Calculated properties

| Formula | Space group | Method | Bulk modulus B [GPa] |
|---|---|---|---|
| W2Rb3O8 | C2/m, No. 12 | DFT (r2SCAN) | 27 |